Calculated properties

cubic TaGe in F-43m, no. 216 | PBE | E_f 1.07 eV atom⁻¹
monoclinic Ga2InBN4 in Cm, no. 8 | PBEsol | E_f -0.26 eV atom⁻¹
tetragonal ZrNbCN in P4/mmm, no. 123, P4/mmm ordered phase, 33% dissimilar pairs | PBEsol (remark: doubtful: it includes the strain energy of another functional's geometry) | E_f -1.19 eV atom⁻¹
hexagonal Mg4Ga2O7 in P6_3/mmc, no. 194 | PBEsol | E_f -2.37 eV atom⁻¹